| Compound | Symmetry | System | Functional | Remark | Result |
|---|---|---|---|---|---|
| 1:2 ordered perovskite Ba3MgTa2O9 | - | magnesium-on-barium antisite (Mg(Ba)), 1a site at (0, 0, 0) | r2SCAN with HSE06 band edges | - | emission width at 300 K (electron capture at charge +1) 0.69 eV |
| SrCoGa | P4/nmm | - | r2SCAN+rVV10 | - | volume 22.5 Å³ per atom |
| (011) Sr6Ge5N2 surface | Pmmn, #59 | terminated by Sr over Ge | r²SCAN | - | tensile surface stress averaged over directions 0.2 N/m |
| SiC | - | silicon-vacancy-assisted migration of silicon-site boron, 4H, neutral charge state, unpaired electrons: 1 | RPA+ on HSE06's orbitals | The program warned of lost_moment; this method missed its lab check | migration barrier (within the (0 0 1) plane) 7.21 eV |